- SrCu$_{15}$ZnGa$_{15}$Te$_{32}$ in P1: HSEsol mean atomic volume 27.1 Å^3/atom
- K$_5$(CN$_2$)$_2$Br in I4/mmm: derived from HSE06, and from the study of self-trapping (r2SCAN+rVV10, with the carrier's self-interaction removed), with any spin-orbit correction calculated band gap (including any spin-orbit correction) minus the self-trapped hole level depth 2.65 eV
- LiGaMo$_4$O$_8$ in F-43m: r2SCAN+U mean atomic volume 11.8 Å^3/atom
- AgCuAl2O4 in P-6m2: HSE06 calculated E$_g$ 2.44 eV